{"formula": "orthorhombic intermetallic ScPtIn2", "sg": "Cmcm", "xc": "r2SCAN", "absorption of a small sphere in water (400 to 700 nm) [μm²/μm³]": 15, "absorption of a small sphere in water (700 to 1350 nm) [μm²/μm³]": 4.8}
{"formula": "hexagonal intermetallic Zr5Al", "sg": "P-62m", "xc": "r2SCAN", "absorption of a small sphere in water (400 to 700 nm) [μm²/μm³]": 13, "absorption of a small sphere in water (700 to 1350 nm) [μm²/μm³]": 3.5}
{"formula": "La2Ni2Sn3", "sg": "Cmcm", "xc": "r2SCAN", "absorption of a small sphere in water (400 to 700 nm) [μm²/μm³]": 14, "absorption of a small sphere in water (700 to 1350 nm) [μm²/μm³]": 5.2}
{"formula": "ScCu2", "sg": "I4/mmm", "xc": "r2SCAN", "absorption of a small sphere in water (400 to 700 nm) [μm²/μm³]": 15, "absorption of a small sphere in water (700 to 1350 nm) [μm²/μm³]": 7.7}
{"formula": "tetragonal yttrium rhodium zinc antimonide Y2Rh5Zn2Sb", "sg": "P4/mbm", "xc": "r2SCAN", "absorption of a small sphere in water (400 to 700 nm) [μm²/μm³]": 17, "absorption of a small sphere in water (700 to 1350 nm) [μm²/μm³]": 4.5}
{"formula": "YHf2Ga4", "sg": "I4/mmm", "xc": "r2SCAN", "absorption of a small sphere in water (400 to 700 nm) [μm²/μm³]": 14, "absorption of a small sphere in water (700 to 1350 nm) [μm²/μm³]": 6.6}
{"formula": "cubic yttrium scandium selenide Y6ScSe8", "sg": "Fm-3m", "xc": "r2SCAN+rVV10", "absorption of a small sphere in water (400 to 700 nm) [μm²/μm³]": 18, "absorption of a small sphere in water (700 to 1350 nm) [μm²/μm³]": 30}
{"formula": "tetragonal intermetallic Fe3Co", "sg": "P4/nmm", "xc": "r2SCAN", "absorption of a small sphere in water (400 to 700 nm) [μm²/μm³]": 15, "absorption of a small sphere in water (700 to 1350 nm) [μm²/μm³]": 5.5}
{"formula": "monoclinic intermetallic Mg2AlSn", "sg": "P2_1/m", "xc": "r2SCAN", "absorption of a small sphere in water (400 to 700 nm) [μm²/μm³]": 7.0, "absorption of a small sphere in water (700 to 1350 nm) [μm²/μm³]": 4.1}
{"formula": "tetragonal intermetallic CaPdPtAl2", "sg": "P4/nmm", "xc": "r2SCAN", "absorption of a small sphere in water (400 to 700 nm) [μm²/μm³]": 30, "absorption of a small sphere in water (700 to 1350 nm) [μm²/μm³]": 4.0}
{"formula": "tetragonal niobium nickel silicide NbNi9Si2", "sg": "P4/mmm", "xc": "r2SCAN", "absorption of a small sphere in water (400 to 700 nm) [μm²/μm³]": 12, "absorption of a small sphere in water (700 to 1350 nm) [μm²/μm³]": 2.7}
{"formula": "orthorhombic yttrium copper silicide Y2CuSi", "sg": "Amm2", "xc": "r2SCAN", "absorption of a small sphere in water (400 to 700 nm) [μm²/μm³]": 21, "absorption of a small sphere in water (700 to 1350 nm) [μm²/μm³]": 6.8}
{"formula": "trigonal intermetallic Zr2Cu4GaAl", "sg": "P-3m1", "xc": "r2SCAN", "absorption of a small sphere in water (400 to 700 nm) [μm²/μm³]": 12, "absorption of a small sphere in water (700 to 1350 nm) [μm²/μm³]": 4.8}
{"formula": "ScAuAl", "sg": "P-62c", "xc": "r2SCAN", "absorption of a small sphere in water (400 to 700 nm) [μm²/μm³]": 16, "absorption of a small sphere in water (700 to 1350 nm) [μm²/μm³]": 4.0}
{"formula": "cubic ordered Mg2In1.5Ga1.5", "sg": "I-43d", "xc": "r2SCAN", "absorption of a small sphere in water (400 to 700 nm) [μm²/μm³]": 6.0, "absorption of a small sphere in water (700 to 1350 nm) [μm²/μm³]": 1.9}
{"formula": "tetragonal intermetallic CaRh2GaSn", "sg": "P4/nmm", "xc": "r2SCAN", "absorption of a small sphere in water (400 to 700 nm) [μm²/μm³]": 24, "absorption of a small sphere in water (700 to 1350 nm) [μm²/μm³]": 6.1}
{"formula": "orthorhombic zirconium copper silicide Zr3Cu4Si4", "sg": "Immm", "xc": "r2SCAN", "absorption of a small sphere in water (400 to 700 nm) [μm²/μm³]": 14, "absorption of a small sphere in water (700 to 1350 nm) [μm²/μm³]": 5.9}
{"formula": "Ag2ZnGa6", "sg": "C2/m", "xc": "r2SCAN", "absorption of a small sphere in water (400 to 700 nm) [μm²/μm³]": 5.5, "absorption of a small sphere in water (700 to 1350 nm) [μm²/μm³]": 1.8}
{"formula": "orthorhombic Sc3IrGa2AlGe2", "sg": "Amm2", "xc": "r2SCAN", "absorption of a small sphere in water (400 to 700 nm) [μm²/μm³]": 8.8, "absorption of a small sphere in water (700 to 1350 nm) [μm²/μm³]": 3.4}
{"formula": "Ti4CO", "sg": "I41md", "xc": "r2SCAN", "absorption of a small sphere in water (400 to 700 nm) [μm²/μm³]": 15, "absorption of a small sphere in water (700 to 1350 nm) [μm²/μm³]": 6.0}
{"formula": "Ti4GaGe7", "sg": "I-4m2", "xc": "r2SCAN", "absorption of a small sphere in water (400 to 700 nm) [μm²/μm³]": 9.0, "absorption of a small sphere in water (700 to 1350 nm) [μm²/μm³]": 3.4}
{"formula": "tetragonal intermetallic HfNi6Sn", "sg": "P4/mmm", "xc": "r2SCAN", "absorption of a small sphere in water (400 to 700 nm) [μm²/μm³]": 16, "absorption of a small sphere in water (700 to 1350 nm) [μm²/μm³]": 2.8}
{"formula": "hexagonal zirconium zinc carbide Zr3ZnC2", "sg": "P6_3/mmc", "xc": "r2SCAN", "absorption of a small sphere in water (400 to 700 nm) [μm²/μm³]": 15, "absorption of a small sphere in water (700 to 1350 nm) [μm²/μm³]": 7.3}
{"formula": "tetragonal samarium manganese silicide SmMnSi", "sg": "P4/nmm", "xc": "r2SCAN", "absorption of a small sphere in water (400 to 700 nm) [μm²/μm³]": 15, "absorption of a small sphere in water (700 to 1350 nm) [μm²/μm³]": 4.2}